Compound & Symmetry & Case & Functional & Remark & Result \\
\hline
Nb & No. 229 & Ru_Nb at the unstable stacking fault along the 1/2[1$\bar{1}$1] slip path on (110) & r2SCAN meta-GGA & - & Bader charge of Ru at the site nearest the fault plane -1.48 e; nearest-neighbour distance of Ru at the site closest to the fault plane 2.663 Å; Bader charge of Ru far from the fault -1.48 e; Ru nearest-neighbour distance far from the fault plane 2.797 Å; defect relaxation volume away from the fault, in the bulk-like region -5.7 Å^3 \\
(0001) surface of ruthenium with every fcc hollow occupied by one hydrogen atom & - & surface Ru atom (bonded to 3 H and 9 Ru, and to N of the adsorbate; 0.2 Å above the adsorbate-free surface's top heavy atom) beside intact adsorbed (3-aminopropyl)triethoxysilane, at a coverage of 0.63/nm² & r2SCAN on r2SCAN+rVV10 geometries & at best metastable, as a reacted form is lower & ground-state Bader charge of Ru 0.31 e; Bader charge on Ru in the core-hole state, including the charge of the hole -0.01 e \\
bare β-Si$_{3}$N$_{4}$ (10$\bar{1}$0) surface & - & Ru atom (bonded to 10 C, and to Si of the surface) of intact adsorbed RuCp2, at a coverage of 0.76/nm² & r2SCAN on r2SCAN+rVV10 geometries & - & ground-state Bader charge of Ru 0.48 e \\